First-principles data

* La3Rh2Ag2Ge4 in Immm: DFT-r2SCAN density ρ 7.91 g cm⁻³
* Cu2O in Cmcm, No. 63: DFT-r2SCAN (remark: elastically unstable) density ρ 6.06 g cm⁻³; vs experiment: Cu2O (Pn-3m): density 6.1 g/cm³
* Ag2AsSe2S in Cmc2_1, No. 36: r2SCAN+rVV10 density ρ 5.47 g cm⁻³
* ZrTiBi in P4/nmm, No. 129: DFT-r2SCAN density ρ 8.85 g cm⁻³